First-principles data

crystal & case & functional & remark & number of severed backbonds in the slab cell \\
\hline
initially unpassivated aluminum (110) surface with nitrogen adsorbed to an areal density of 13.3 atoms/nm² & 0.90 nm² slab cell & r2SCAN+rVV10 & a rebuilt layer, which a real surface needn't reach & 36 \\
fluorinated monoclinic HfO2(001), with 7.6 bridging F per nm², after adsorbing 0.9 HF per nm² & 1.05 nm² cell & r2SCAN+rVV10 & the starting surface has a lower form & 0.0 \\
initially bare monoclinic ZrO2(-111), after replacing 1.5 O per nm² by 2 F each & 1.33 nm² cell & r2SCAN+rVV10 & - & 0.0 \\
TiN(100), initially unterminated, after 1.4 N/nm² were exchanged for 2 O each & 0.71 nm² slab cell & r2SCAN+rVV10 & a rebuilt layer, which a real surface needn't reach & 1 \\
initially bare Mo(110), after adsorbing 14.3 F per nm² & 0.84 nm² cell & r2SCAN+rVV10 & - & 0.0 \\
HF/Si(100) at a coverage of 6.8 HF per nm², starting from the clean p(2×2) buckled-dimer surface & 1.18 nm² slab cell & r2SCAN+rVV10 & a rebuilt layer, which a real surface needn't reach & 6 \\
initially bare Cu(111), after adsorbing 1.5 Cl per nm² & 0.66 nm² cell & r2SCAN+rVV10 & - & 0.0 \\
a rearranged form of fluorinated wurtzite ZnO(10-10), with F, after adsorbing 3.0 HF per nm² & 1.34 nm² cell & r2SCAN+rVV10 & a rebuilt layer, which a real surface needn't reach & 19 \\